Simulation summary

Q: What does r2SCAN+rVV10 give for a T-phase (P42/nmc) ZrO2 (101) film with 5 layers of metal ions and vacuum on both sides (indexed on a 3.6 × 3.6 × 5.2 Å cell, at +1.5% biaxial strain, bare) (remark: not checked against measurements; it may have no barrier to the lower form; only metastable)?
A: The mean QTAIM charge of the cations in cation plane 1 from the surface (top and bottom averaged) is 2.65 e, the mean QTAIM charge of the cations in cation plane 2 from the surface (top and bottom averaged) is 2.69 e and the mean QTAIM charge of the cations in cation plane 3 from the surface (top and bottom averaged) is 2.69 e.

Task: estimate the r2SCAN+rVV10 result for free-standing HfO2(111) (cubic P-43m parent phase, thickness of 8 cation layers) (bare, held to its symmetry) (remark: not checked against measurements; keeps its phase only while its symmetry is held).
Answer: average net cation charge from Bader analysis in cation layer 1, counted from the termination with the higher vacuum level 2.67 e, average net cation charge from Bader analysis in cation layer 2, counted from the termination with the higher vacuum level 2.69 e, average net cation charge from Bader analysis in cation layer 3, counted from the termination with the higher vacuum level 2.69 e, average net cation charge from Bader analysis in cation layer 4, counted from the termination with the higher vacuum level 2.69 e, average net cation charge from Bader analysis in cation layer 5, counted from the termination with the higher vacuum level 2.69 e and average net cation charge from Bader analysis in cation layer 6, counted from the termination with the higher vacuum level 2.69 e

Q: What does r2SCAN+rVV10 give for an unsupported (111) nanosheet comprising 3 cationic layers of orthorhombic Pca21-Hf0.5Zr0.5O2 (polar axis c, Hf and Zr in alternate planes, with 4 H2O taken up on each face and 1 × (H⁺ taken off on the positive face and H⁺ added on the negative face) per 45 Å² cell) (remark: not checked against measurements)?
A: The mean cation Bader charge Q_B in cation layer 1 from the positively polarised surface is 2.67 e, the mean cation Bader charge Q_B in cation layer 2 from the positively polarised surface is 2.67 e and the mean cation Bader charge Q_B in cation layer 3 from the positively polarised surface is 2.67 e.

Task: estimate the r2SCAN+rVV10 result for a free-standing (001) film of 5 cation layers cut from α-PbO2-type (Pbcn) TiO2 (indexed on a 4.5 × 5.5 × 4.9 Å cell, bare) (remark: not checked against measurements).
Answer: mean QTAIM charge of the cations in cation plane 1 from the surface (top and bottom averaged) 2.29 e, mean QTAIM charge of the cations in cation plane 2 from the surface (top and bottom averaged) 2.35 e and mean QTAIM charge of the cations in cation plane 3 from the surface (top and bottom averaged) 2.34 e